* rhombohedral Al2GaBSb4 in R3m: HSE12 average volume per atom 26.2 Å^3/atom
* ZnCdO4 in P21/c: PBEsol+D3(BJ) average volume per atom 10.7 Å^3/atom
* orthorhombic Lu4PbBaO8 in Amm2: PBEsol average volume per atom 14.5 Å^3/atom
* LaAuGa2 in R-3m: r²SCAN density of electronic states g(E) within roughly 0.2 eV on either side of the Fermi level 0.427 states/eV per atom, ⟨v_F⟩ 6.146 10⁵ m/s, intraband plasma frequency ω_p (isotropic average) 4.558 eV, free-carrier plasma energy in the ab plane 4.894 eV, free-carrier plasma energy in the c direction 3.800 eV, direction-averaged ρλ 15.74 10⁻¹⁶ Ω m²
* monoclinic Hf2Al2O7 in C2/m: BLYP direction-averaged hole mass m_h (harmonic mean) 1.702 mₑ
* tetragonal Zn2GeO4 in I-42m: PBEsol min. optical phonon freq. at Γ (imag. as negative) 133.8 cm-1, mean electronic dielectric constant ε_∞ 3.710, n_∞ (orientational average) 1.926, optical birefringence (extraordinary minus ordinary) 0.022 [observed: Zn2GeO4 (hexagonal, R-3): refractive index 1.802 (at 589 nm, along c)]
* CsClF2 in Pnnm: PBEsol mean electronic dielectric constant ε_∞ 2.252, n_∞ (orientational average) 1.501
* InAl3As4 in P3m1, on the lattice of InAl3P4: AM05 calculated E_g 1.06 eV